DFT results

DFT-LDA run on cobalt metal, slab model of the (111) surface, about 10 Å thick, with Cu for the outermost Co finished: work function = 5.36 eV
DFT (PBEsol) run on anatase-type iridium dioxide(0 0 1) surface, 9.6 Å film finished: work function = 5.03 eV
r2SCAN+D3(BJ) run on rhombohedral GaAl3Sb4(11-20) surface (R3m), 4.4 Å film finished: theoretical smallest direct gap = 1.710 eV
DFT-LDA run on rhombohedral TlYS2(11-20) surface (R-3m), 5.9 Å film finished: ionization potential = 4.52 eV
PW91 run on RuRhAl2 (P4/mmm), (110) surface, 6.3 Å film finished: work function = 4.76 eV
DFT (PBE) run on triclinic Si2GeN4 (P1), Sb incorporated on the Ge sublattice (Sb_Ge) (site 2 of 4), 1 in 4 finished: substitution energy = 3.96 eV
PET-OMAD-S (machine-learned potential) run on orthorhombic Al4PSb3 (Amm2) finished: energy of formation = -0.18 eV per atom
DFT (PBE) run on trigonal ZrTaCN (P3m1) finished: volume = 11.7 Å³ per atom
MACE-MPA-0 (machine-learned potential) run on rhombohedral Na2Li2TaNb3O12 (R3) finished: volume = 11.9 Å³ per atom
AM05 run on cubic Li3Ag(1 1 0) surface (Fm-3m), 4.5 Å film finished: work function = 2.65 eV
r2SCAN+D3(BJ) run on rhombohedral BiSbSeTe2 (R3m) finished: hole mass (harmonic mean over directions) = 0.078 m_e
PET-OMat-S (machine-learned potential) run on hexagonal CoCu(11-20) surface (P-6m2), 7.4 Å film finished: surface energy = 1.95 J/m²